{"compound": "In2Sc3NaSe6", "space_group": "No. 63", "method": "r²SCAN", "ΔH_f [eV/atom]": -1.50}
{"compound": "Nb5Sn4", "space_group": "I4/m", "method": "LDA", "calculated energy band gap [eV]": 0.00}
{"compound": "SnNi2Hf2Ge", "space_group": "No. 115", "method": "r2SCAN+rVV10", "density ρ [g/cm3]": 10.58, "decomposition energy ΔE_d (compound minus competing phases) [meV atom⁻¹]": 28, "E_coh per atom [eV/atom]": 5.85}
{"compound": "K3YIr2Te6", "space_group": "C2/m", "method": "r2SCAN+rVV10", "density ρ [g/cm3]": 6.24, "decomposition energy ΔE_d (compound minus competing phases) [meV atom⁻¹]": 140, "E_coh per atom [eV/atom]": 3.95}
{"compound": "SnHfO3", "space_group": "No. 148", "method": "HSE", "calculated min. direct gap [eV]": 4.11}
{"compound": "BaIrGa4", "space_group": "Pmma", "method": "r²SCAN", "B_0 [GPa]": 62}
{"compound": "VIrSr2O6", "space_group": "No. 87", "system": "(1 1 0) face", "method": "r2SCAN+U", "remark": "may be polar", "specific surface energy [J m-2]": 1.31}
{"compound": "TaHf3Bi4Rb7O18", "space_group": "No. 6", "method": "r²SCAN", "density ρ [g/cm3]": 6.68, "decomposition energy ΔE_d (compound minus competing phases) [meV atom⁻¹]": 52, "E_coh per atom [eV/atom]": 5.09}
{"compound": "Zn2TeS", "space_group": "No. 160", "method": "r²SCAN", "magnetic moment [μB per atom]": 0.00}
{"compound": "MnH4P2O6", "space_group": "No. 15", "system": "(1 0 0) face", "method": "r2SCAN+U+rVV10", "specific surface energy [J m-2]": 0.11}
{"compound": "PdS2", "space_group": "No. 2", "system": "(-1 1 5) face", "method": "r2SCAN+rVV10", "specific surface energy [J m-2]": 0.76}
{"compound": "BaSr3Te2Se2", "space_group": "P4/nmm", "system": "(111) surface", "method": "r²SCAN", "specific surface energy [J m-2]": 0.38}
{"compound": "RuCu2O5", "space_group": "No. 107", "method": "r2SCAN+U+rVV10", "maximum local magnetic moment [Bohr magnetons]": 0.64, "volume magnetization μ_0M [T]": 0.00, "lowest energy among non-FM spin configurations, referenced to FM [meV per magnetic atom]": -165}
{"compound": "IrY7O12", "space_group": "No. 148", "method": "HSE", "magnetic moment [μB per atom]": 0.00}
{"compound": "Ga3Li3As4O12", "space_group": "No. 18", "method": "r²SCAN", "volume [Å^3/atom]": 14.7}
{"compound": "HgY2Se4", "space_group": "No. 227", "method": "r2SCAN+rVV10", "magnetic moment [μB per atom]": 0.00}
{"compound": "Cu7Al2O10", "space_group": "C2/m", "method": "GGA-PBEsol", "surface energy of the most stable facet and termination [J m-2]": 0.58, "work function of the most stable termination of the lowest-energy surface [eV]": 5.08}
{"compound": "Ca3TeO6", "space_group": "No. 163", "system": "(0001) face", "method": "G0W0 from r2SCAN, with the vacuum from r2SCAN", "G₀W₀ ionisation potential (IP) [eV]": 7.05, "EA (G0W0) [eV]": 0.96}
{"compound": "SnMgNa2Se4", "space_group": "No. 125", "method": "r2SCAN+rVV10", "magnetic moment [μB per atom]": 0.00}
{"compound": "CuBa10B5N12", "space_group": "No. 12", "method": "r²SCAN", "ΔH_f [eV/atom]": -1.07}
{"compound": "HgCa2Ba6Se3O18", "space_group": "No. 71", "method": "derived from HSE06, and from the study of doping limits (r2SCAN, against HSE06's band edges)", "Fermi energy range ΔE_F between the two doping limits [eV]": 0.10}
{"compound": "In6PtPd4Ni13N4", "space_group": "No. 25", "method": "r²SCAN", "B_0 [GPa]": 186}
{"compound": "Al4Ga2O9", "space_group": "No. 165", "method": "DD-RSH-CAM with spin-orbit coupling", "calculated energy band gap [eV]": 8.40}
{"compound": "Th2Co3", "space_group": "Cmce", "method": "r²SCAN", "ΔH_f [eV/atom]": -0.07}